DFT results

At the hybrid DFT (HSE06) level, SrBaF4 (P4/mmm, tetragonal) shows a theoretical bandgap energy of 8.53 eV.

At the HSE06 with spin-orbit coupling level, ScBiS3 (Fddd, orthorhombic) shows a theoretical bandgap energy of 1.65 eV.

According to HSE06 with spin-orbit coupling, Cu2MgGeSe4 (I-42m) has a theoretical bandgap energy of 1.18 eV.

At the hybrid DFT (HSE06) level, GeSi4 (P41212) shows a theoretical bandgap energy of 1.84 eV. Measurements on Si0.8Ge0.2 (alloy, amorphous) find an optical gap of 1.62 eV (film, hydrogenated (a-Si1-xGex:H), glow discharge).

According to hybrid DFT (HSE06), Ca4GeSeS4 (P2_1/m, monoclinic) has a theoretical bandgap energy of 1.07 eV.

At the hybrid DFT (HSE06) level, TlHfO5As (P4_1, tetragonal) shows a theoretical bandgap energy of 5.50 eV.

At the an optimally tuned hybrid with spin-orbit coupling level, Ba5Sr3Ca8Si8 (P4mm) shows a theoretical bandgap energy of 0.51 eV.

At the HSE06+D3 level, thallium astatide (Cmcm, orthorhombic) shows a theoretical bandgap energy of 1.92 eV.